First-principles data

PET-OMat-S (machine-learned potential) predicts that CoCu$_{2}$In$_{3}$ (P-3m1) has a lowest optical phonon frequency at Γ (imaginary shown as negative) of 64.14 1/cm.

DFT-PBEsol gives MoIr$_{7}$ (P-6m2) a lowest optical phonon frequency at Γ (imaginary shown as negative) of 92.96 1/cm.

DFT-PBEsol gives CuCNS (P6$_{3}$mc) (-2.4% axial strain in the [1-100] direction) a lowest optical phonon frequency at Γ (imaginary shown as negative) of 18.02 1/cm, an average ε$_{∞}$ of 5.027 and a long-wavelength refractive index n$_{∞}$ averaged over polarisation directions of 2.242.

SevenNet-0 (machine-learned potential) predicts that MoCu2 (I4/mmm) has a lowest optical phonon frequency at Γ (imaginary shown as negative) of 116.7 1/cm.

PET-MAD-S 1.6 (machine-learned potential) predicts that HfTiNbGa (P4mm) has a lowest optical phonon frequency at Γ (imaginary shown as negative) of 114.7 1/cm.

SevenNet-l3i5 (machine-learned potential) gives Mo3Si4C7 (R3m) a lowest optical phonon frequency at Γ (imaginary shown as negative) of 10.92 1/cm.

PET-MAD-S 1.6 (machine-learned potential) gives In$_{4}$GaP$_{4}$Bi (R3m) a lowest optical phonon frequency at Γ (imaginary shown as negative) of 26.12 1/cm.

SevenNet-l3i5 (machine-learned potential) gives SrScPt$_{2}$Ga$_{2}$ (P-3m1) a lowest optical phonon frequency at Γ (imaginary shown as negative) of 48.71 1/cm.

DFT-r2SCAN predicts that marcasite-type iron diselenide has a lowest optical phonon frequency at Γ (imaginary shown as negative) of 152.4 1/cm.

DFT-PBEsol gives Ca$_{2}$AgPt$_{3}$ (R-3m) a lowest optical phonon frequency at Γ (imaginary shown as negative) of 61.57 1/cm.

MACE-MPA-0 (machine-learned potential) predicts that LaCoAs$_{2}$ (P4/nmm) has a lowest optical phonon frequency at Γ (imaginary shown as negative) of -127.4 1/cm.

PET-OMAD-S+D3(BJ) (machine-learned potential) predicts that Ga$_{2}$Al$_{4}$P$_{5}$As (Cm) has a lowest optical phonon frequency at Γ (imaginary shown as negative) of 67.44 1/cm.